r²SCAN+rVV10 predicts that F on Sb's site in zinc-blende GaSb (space group F-43m) has a net atomic charge of F from Bader analysis, defect charge state 0 of -0.82 e and a net atomic charge of F from Bader analysis, defect charge state -2 of -0.82 e.